Crystal & Space group & System & Method & Theoretical band gap [eV] & experimental value \\
\hline
Hf₂GaC & R3̄m, rhombohedral & -1.5% uniaxial strain along [11-20] & HISS & 0.0 & - \\
Ba₄GeP & P4/mmm, tetragonal & +3.6% shear strain between [110] and [001] & HISS & 0.0 & - \\
CaF2-type NiSi₂ & - & +2.25% shear strain between [110] and [001] & HSE06 & 0.0 & - \\
monoclinic AlNbO₄ & C2/m, monoclinic & - & PBEsol+DMFT & 4.8 & - \\
In₄Al₂NSb₂As₃ & Pm, monoclinic & - & mBEEF & 0.0 & - \\
NaRbSe & P4/nmm & - & HSE06 & 2.1 & - \\
B₃PAsSb & Cm, monoclinic & -1.6% uniaxial strain along [100] & LDA & 0.7 & - \\
Sc2Li & P21/m & - & r2SCAN+D3(BJ) & 0.0 & - \\
NbS₂ & P4₂/mnm, tetragonal & at 2.5 GPa & OFR2 & 0.0 & NbS2 (2H, P63/mmc) at ambient pressure: band gap 0 eV (a metal, no gap) \\
Mo₂Al₃ & Fdd2, orthorhombic & - & HSE06 & 0.0 & - \\
SnSb4Se7 & P-3m1 & - & PBEsol & 0.0 & - \\
Ca₃MgC₈ & Immm, orthorhombic & - & PBEsol & 1.7 & - \\